Calculated properties

Zn4SSe2Te (space group Amm2, #38) was studied in LDA (remark: doubtful), where its mean electronic relative permittivity equals 7.975 and its long-wavelength refractive index (mean over directions) equals 2.824.
Ni4CoSi10 (space group R-3m, #166) was studied in GGA-PBEsol, where its formation energy equals -0.50 eV/atom.
alpha-HFeO2 was studied in r²SCAN, where its calculated band gap equals 1.45 eV.
In experiments on ZrSe2 (P-3m1), the density is 5.47 g/cm³. Within PBE+D3(BJ), ZrSe2 (space group P42/nmc, #137) is found to have a lattice constant a of 4.604 Å, a lattice constant c of 6.629 Å, a density of 5.890 g/cm³, a mean distance to the nearest neighbour of 2.679 Å and a shortest distance from Zr to another atom of 2.679 Å.
Within GGA-PBE, Ga4NAsSb2 (space group R3m) is found to have a density of states within about 0.2 eV of the Fermi level of 0.194 states/eV per atom.
Within PET-OMat-S (machine-learned potential), FeAgK2H6 (space group P4/mmm, #123) is found to have a bulk modulus of 33 GPa.
Within PET-OMAD-S (machine-learned potential), InPt2P (space group Pmn21, #31) (under uniaxial strain of +2% in the [001] direction) is found to have an energy relative to the unstrained cell of 2.645 meV/atom and a uniaxial stress, positive in tension of 2.594 GPa.
Within PBE+D3, HAsTe3 (space group R-3, #148) is found to have a volume of 23.9 Å³/atom.